DFT results

| crystal | symmetry | system | theory | remark | result |
|---|---|---|---|---|---|
| rock-salt ZnO | Fm-3m | S substituting for O, 1 in 16 | AM05 | doubtful: it includes the strain energy of another functional's geometry | energy of substitution 3.08 eV |
| SnZrHf2O8 | I-42m, no. 121 | - | GW (G0W0 from PBE) | - | calculated band gap Eg 5.06 eV |